According to r2SCAN meta-GGA, monoclinic hafnium dioxide in P2₁/c, No. 14 (remark: doubtful: two programs disagree under PBEsol) has a mean distance to the nearest neighbour of 2.066 Å and a shortest distance from O to its first shell of neighbours of 2.034 Å.